Simulation summary

Calculations on CdPb3Sn2Se4Te2 [C2] with HSE12s (remark: doubtful: the cell and its end members may not have kept one structure) yield an energy of mixing from Pb2SnSe2Te and Cd2SnSe2Te in the Immm structure of 3.626 meV/atom.